Calculated properties

crystal; symmetry; method; lattice constant a [Å]; length of lattice vector b [Å]; unit-cell parameter c [Å]; mass density [g/cm^3]; average nearest-neighbor distance ⟨dNN⟩ [Å]
HfZr3O8; Cmmm; r2SCAN; 7.180; 10.15; 3.590; 7.361; 2.190